DFT results

Compound; Symmetry; Case; Method; Remark; Electron effective mass m* [m_0]; observed
Al2 F8 Hf1; C2/m, no. 12; (010) biaxial strain, ε = +1%; TM; doubtful; 5.63; -
Hf2 S6 Se4 Sn3; P3m1, no. 156; at 2 GPa; r2SCAN+D3(BJ); -; 0.52; -
RbNa5As2; P3m1; -; r2SCAN meta-GGA; doubtful: the gap is so narrow that the bands may be inverted; 0.09; -
MgCd5S2Te4; P3m1; -; DFT (PBEsol); doubtful: the gap is so narrow that the bands may be inverted; 0.07; -
Au3 O6 Sc1; P-1, no. 2; -; DFT-LDA; doubtful; 1.76; -
B1 Ge1 Li1 S4; I-4, no. 82; -; MS0; -; 1.23; -
Sc2Se2Te; Immm; +1% biaxial strain in the (001) plane, other dimensions held; mBJ; -; 0.85; -
strontium tin oxide; Imma, no. 74; (100) biaxial strain, ε = +2%; LMBJ; -; 0.36; -
As4S2TeSeCl4; Cm; -; GLLB-SC; -; 0.51; -
Ge2 O6 Sn3 Zn1; P4mm, no. 99; at 0.5 GPa; r2SCAN meta-GGA; -; 0.38; -
B2 burnt lime; -; at 4 GPa; SCAN+rVV10; -; 0.59; CaO (phase not stated) at ambient pressure: electron mass = 0.5 m_e (700 K, Hall mobility)
NiB2SiO6; R-3; -; DFT (PBEsol); doubtful; 3.22; -
Bi1 P1 S4 Te2; P1, no. 1; -; TASK; -; 1.01; -
potassium pentachlorooxomolybdate(V); I4mm, no. 107; -; DFT (PBEsol); doubtful; 1.61; -
Pb7 Se3 Te4; R-3m, no. 166; -1.6% [0001] uniaxial strain; DFT (PBEsol); -; 0.12; -
Au2CdSiS4; I-42m; -; r2SCAN meta-GGA; -; 0.11; -
LiNbO3-type MgTiO3; R3c; -; MGGAC; doubtful; 1.88; -
ordered PbSe0.75Te0.25; -; ultrathin sheet; HSE06 hybrid DFT; doubtful; 0.14; -
F10 Ga2 Ge1 Pb1; C2, no. 5; -; DFT (PBEsol); -; 0.61; -
Cl2 Nb1 Se2; -; ultrathin sheet, uniaxial strain ε_yy = -2%, y in-plane and ⊥ shortest lattice vector; r2SCAN meta-GGA; -; 1.21; -
Al4 As5 In2 Sb1; P3m1, no. 156; -; TASK; -; 0.14; -
Ba2 Sn1 Te3; P-3m1, no. 164; -; DFT (PBEsol); -; 0.24; -
Tl3NbO4; I-42m; -; BEEF-vdW; -; 0.91; -
Ag1 Nb1 O4 Zn1; I-4, no. 82; (001) biaxial strain, ε = +1.5%; HSE06 hybrid DFT; -; 0.62; -